Simulation summary

When a magnesium–oxygen divacancy in magnesia (charge +1, spin 1/2, about C4v symmetry, nucleus: Mg with 6 O at 2.00 to 2.24 Å, 2.24 Å from the atom with the most spin) is calculated with PBEsol on HSE06 geometries (remark: the isotropic part lacks core polarization), the isotropic HFCC of magnesium-25 is 2.91 MHz and the ²⁵Mg axial hyperfine parameter b (A∥ = a + 2b) is -0.49 MHz.